Simulation summary

Task: estimate the rev-vdW-DF2 result for a sheet of FeGaCl6 (R3) (1 layer) (remark: doubtful: the cells may be in different spin or electronic states, so their differences needn't come from the stated change).
Answer: energy of formation -1.0 eV/atom